Computed values

PBEsol predicts that Pr2Zr2O5S2 in I4/mmm has a cell volume per atom of 17.0 A^3/atom.
HSE06 gives cubic GeC₂N₄ in Pn3̄m (lattice parameters set to SiC₂N₄ values) a lowest zone-center optical phonon frequency (negative if imaginary) of -290.0 cm⁻¹.
PBEsol predicts that IrPdGe4 in P4/mmm has a cell volume per atom of 17.4 A^3/atom.
HSE06+BSE predicts that tetragonal NaCaAsO₄ in I4̄ has a binding energy E_bind of the lowest momentum-direct exciton of 1.428 eV and a refractive index at 589 nm including excitonic effects of 1.648.
HSE06 gives tetragonal Sc₂HfAu in P4/mmm an electronic density of states near the Fermi level (within about 0.2 eV) of 0.830 states/eV per atom, a ⟨vF⟩ of 3.156 10⁵ m/s, an isotropic shear modulus μ (Hill approximation) of 51.59 GPa, an isotropic Young's modulus in the Voigt–Reuss–Hill (VRH) scheme of 130.5 GPa, a C11 of 171.1 GPa and a C12 of 34.75 GPa.
PBEsol gives tetragonal HfSnO₄ in I4₁/amd a static εr of 26.5.
HSEsol+SOC gives trigonal Ga₂Al₄N₅P in P3m1 (+2.25% (112̄0) biaxial strain) a cell volume per atom of 12.2 A^3/atom.
PBEsol+DMFT predicts that 3R-NbSe₂ has a max. long-lived d moment (PM state) of 0.274 Bohr magnetons, a largest instantaneous d-shell magnetic moment of 1.714 Bohr magnetons and a mass enhancement m*/m of 1.194.